Computed values

According to HSE06-D3(BJ)//r2SCAN+rVV10, the etch step (*Ge)2(*GeH)GeH + HF(g) + HF(g) → (*Ge)2(*GeH)GeF + HF(g) + H2(g) (HF replacing H, with a second HF as the proton's relay) on Ge(100)-(2×1), with one H on each dimer atom (1.28 nm² cell) (remark: r2SCAN+rVV10 missed its lab check on barriers) has an E$_{a}$ (from the adsorbed state) of 1.29 eV, a ΔE‡ measured from the separated reactants of 0.78 eV and an activation energy of the reverse reaction starting from the adsorbed products of 1.56 eV.

At the rev-vdW-DF2 on r2SCAN+rVV10 geometries level, the reaction Si-O + CH3OH → Si-OCH3 + H-O of one molecule with one Si-O bond in non-crystalline SiO$_{2}$ (at the bond with the lowest TS energy found) (remark: barely checked against measurements; a learned potential made the glass; probably about 0.2 eV too low, to judge by coupled cluster on molecules) shows a reaction barrier measured from the molecule's most stable state beside the bond of 0.44 eV.

According to rev-vdW-DF2//r2SCAN+rVV10, the reaction Mo(C6H6)2 → C12H11Mo* + H* (by C-H scission, on the surface's metal atoms) at a full inhibitor layer of butanethiol (bound by BuSH → C4H9S* + ½ H2; 5.6 per nm²) on TiN (100), bare (simulation cell cross-section 1.78 nm²) (remark: not checked against measurements; from a constrained structure, not a true saddle; its electronic state is in doubt; the inhibitors move aside, over an unknown barrier; the reference layer relaxed to a lower form) has an activation barrier relative to the adsorbed state of 7.18 eV.

At the HSE06-D3(BJ)//r2SCAN+rVV10 level, the reaction N-H* + Hf(MeCp)2Me2 → N-Hf(MeCp)2Me* + CH4 (Hf(MeCp)2Me2 = dimethylbis(methylcyclopentadienyl)hafnium) on non-crystalline Si$_{3}$N$_{4}$ with 4.3 surface NH$_{2}$ and 4.3 surface NH per square nanometer (simulation cell cross-section 2.33 nm²) (remark: r2SCAN+rVV10 missed its lab check on barriers; its edge-sharing tetrahedra may be unusually reactive; one patch of a glass that a learned potential made; the slab has a lower form) shows an activation barrier relative to the adsorbed state of 0.98 eV and a transition-state energy referenced to the reactants at infinite separation of -0.03 eV.

At the r2SCAN+rVV10 level, the reaction PH2* → PH* + H* (decomposition of an adsorbed fragment; the group's H moves to a surface Si atom that is two bonds from its site, and its P atom bonds to a surface Si atom that is two bonds from its site) at the two atoms of one dimer (Si-PH2 and Ge-H) on Si(001)-(2×1), bare except at the reaction site (periodic surface cell, 2.36 nm²) (remark: this method missed its lab check on barriers; a bare dimer is flat rather than buckled in some state; a spin crossing wasn't calculated; its electronic state is in doubt) shows a forward reaction barrier, E$_{a}$,fwd of 0.95 eV and a ΔE‡_rev of 1.38 eV.

According to rev-vdW-DF2//r2SCAN+rVV10, the etch step (*Si)3SiH + H2O(g) + H2O(g) → (*Si)2SiH(OH) + *SiH + H2O(g) (H2O breaking the Si-Si back bond, with a second H2O as the proton's relay) on Si(111) with a full layer of H, one on each top Si atom (1.15 nm^2 surface supercell) (remark: r2SCAN+rVV10 missed its lab check on barriers) has an E$_{a}$ from the adsorbed state of 2.18 eV, an energy of the TS referenced to the separated reactants of 1.73 eV and an activation energy of the reverse reaction, measured from the adsorbed products of 1.94 eV.

At the HSE06-D3(BJ)//r2SCAN+rVV10 level, the reaction N-H* + HfCp2Cl2 → N-Hf(C5H5)2Cl* + HCl (HfCp2Cl2 = dichlorobis(cyclopentadienyl)hafnium) on (3 NH$_{2}$ + 1 NH$_{3}$) per 4 top Al atoms on AlN(0001) (simulation cell cross-section 1.00 nm²) (remark: r2SCAN+rVV10 missed its lab check on barriers; a higher saddle may lie on the way; the polar slab has an unscreened field) shows an activation barrier relative to the adsorbed state of 1.83 eV and a transition-state energy referenced to the reactants at infinite separation of 1.02 eV.

According to r2SCAN+rVV10, the reaction Si-O + H2O → Si-OH + H-O of one molecule with one Si-O bond in amorphous Zn2SiO4 (at one 1.6 Å bond picked for a low transition state, with the attacked Si bonded to 4 O, and the leaving O to 1 Si and 1 Zn at an angle of 109° to the bond) (remark: barely checked against measurements; a learned potential made the glass; other bonds change too; probably about 0.2 eV too low, to judge by coupled cluster on molecules; the search is unsure in glasses with a metal; the highest of 2 saddles; includes the molecule's move from another atom, where it may react more easily) has a reaction barrier measured from the molecule's most stable state beside the bond of 0.78 eV.

At the rev-vdW-DF2//r2SCAN+rVV10 level, the reaction O-H* + Zr(NMe2)4 → O-Zr(NMe2)3* + HNMe2 (first ligand exchange) on hydroxylated ($\bar{1}$11) surface of monoclinic HfO$_{2}$, bearing 2.3 terminal and 2.3 bridging OH groups per square nanometre (periodic surface cell, 1.31 nm²) (remark: r2SCAN+rVV10 missed its lab check on barriers) shows an E$_{a}$ from the adsorbed state of 0.03 eV, an apparent barrier referenced to separated reactants of -2.48 eV and a reverse reaction barrier relative to the adsorbed product state of 0.36 eV.

At the rev-vdW-DF2//r2SCAN+rVV10 level, the etch step *WF + *F → WF2(g) (the W is an adatom, and takes F from the terrace) on W(110) with 0.9 F per nm² on its terrace (1.13 nm² cell) (remark: not checked against measurements) shows a ΔE‡ of 0.49 eV and an activation energy of the reverse reaction, measured from the adsorbed products of 0.72 eV.

According to ωB97M-V//r2SCAN+rVV10, the reaction C5H10F3OSi* + H* → C5H11F3OSi at a full inhibitor layer of (dimethylamino)dimethyl(3,3,3-trifluoropropyl)silane (bound by SiMe2(C2H4CF3)(NMe2) + H* → SiC5H10F3* + C2H7N; 1.8 per nm²) on amorphous Al$_{2}$O$_{3}$ with 7.2 OH/nm² (simulation cell cross-section 1.11 nm²) (remark: r2SCAN+rVV10 missed its lab check on layers' densities and losses; one patch of a glass that a learned potential made; the slab has a lower form) has an activation energy (E$_{act}$) of 1.40 eV, a reaction energy to the adsorbed products of 1.27 eV, a reaction energy including product desorption of 2.64 eV and a gaseous product desorption energy of 1.36 eV.

According to optB88-vdW//r2SCAN+rVV10, the reaction butanal → C4H7O* + H* (by C-H scission) on bare Co(0001) (0.84 nm² cell) (remark: r2SCAN+rVV10 missed its lab check on barriers) has an activation barrier relative to the adsorbed state of 0.20 eV and a transition-state energy referenced to the reactants at infinite separation of -0.85 eV.

According to ωB97M-V//r2SCAN+rVV10, the reaction C6H6N* + H2 → aniline + H* at a full inhibitor layer of aniline (bound by aniline + OH* → C6H6N* + H2O; 3.9 per nm²) on amorphous Ta$_{2}$O$_{5}$ with 4.7 OH/nm² (simulation cell cross-section 1.27 nm²) (remark: r2SCAN+rVV10 missed its lab check on layers' densities and losses; one patch of a glass that a learned potential made; the slab has a lower form) has an activation barrier relative to the adsorbed state of 1.55 eV, a transition-state energy referenced to the reactants at infinite separation of 1.42 eV, a reaction energy from the separated reactants to the adsorbed products of 0.77 eV, a reaction energy between isolated reactants and isolated products of 1.70 eV and a gaseous product desorption energy of 0.93 eV.

At the RPBE//r2SCAN+rVV10 level, the reaction thiophene → C4H4S* (with its ring open) on clean Mo(110) surface (simulation cell cross-section 1.12 nm²) (remark: r2SCAN+rVV10 missed its lab check on barriers; the saddle may be that of another motion) shows an activation barrier relative to the adsorbed state of 0.01 eV and a transition-state energy referenced to the reactants at infinite separation of -1.17 eV.

According to HSE06-D3(BJ)//r2SCAN+rVV10 with a ωB97M-V cluster correction, the reaction H* + H* → H2(g) (recombinative desorption) at the two atoms of one dimer (Ge-H and Sn-H) on H-covered Ge(001)-2×1 (periodic surface cell, 2.56 nm²) (remark: r2SCAN+rVV10 missed its lab check on barriers; a higher saddle may lie on the way; the surface rearranged as it relaxed) has a forward reaction barrier, E$_{a}$,fwd of 2.08 eV and a reverse reaction barrier relative to the adsorbed product state of 1.01 eV.

At the RPBE//r2SCAN+rVV10 level, the reaction B(CH3)3(g) → B(CH3)2* + CH3* (dissociative adsorption; B(CH3)2 goes to the C atom and CH3 to the Si atom) at two bonded surface atoms (bare Si and bare C) on 4H-polytype SiC(11$\bar{2}$0) otherwise covered by H (periodic surface cell, 1.07 nm²) (remark: r2SCAN+rVV10 missed its lab check on barriers) shows an E$_{a}$ from the adsorbed state of 0.70 eV, an apparent barrier referenced to separated reactants of 0.94 eV, a ΔE‡_rev of 1.54 eV and a ΔE‡_overall, largest rise from any state to a subsequent one of 0.94 eV.